Simulation summary

HfZrTi₂O₈ (C222) by AM05+U (remark: doubtful: it includes the strain energy of another functional's geometry) → ΔE_mix vs. I-4m2 HfTiO₄ and I-4m2 ZrTiO₄ 0.652 meV/atom